- monoclinic InTaO (Cm): r2SCAN mass density 9.96 g/cm^3, cohesive energy 5.82 eV/atom, density of states at the Fermi level 0.32 per eV per atom
- WO3 (R3c), (01-12) surface: r2SCAN+rVV10 VBM depth below vacuum 8.10 eV
- tetragonal HfZnSi2 (P4/nmm): a learned potential, harmonic, on a structure that the potential relaxed and DFT didn't lowest zone-center optical phonon frequency (MLIP, imaginary shown as negative) 93 cm⁻¹, ω_max(Γ) (MLIP, no LO-TO splitting) 343 cm⁻¹, lowest phonon frequency at cell-doubling wavevectors from a machine-learning potential (negative if imaginary) 57 cm⁻¹, most negative phonon frequency (MLIP, 0 if no imaginary modes) 0 cm⁻¹, maximum phonon frequency (machine-learning potential) 366 cm⁻¹, MLIP-predicted mean phonon wavenumber 212 cm⁻¹
- triclinic Cs14(Te3)(PO4)4 (P1): r2SCAN calculated Eg 1.08 eV